Computed values

r²SCAN run on LiCa4Ag3 (Pmm2) finished: electrons outside the atoms per formula unit = 0.31
r²SCAN run on Sr4Ir (I41/amd) finished: electrons outside the atoms per formula unit = 0.02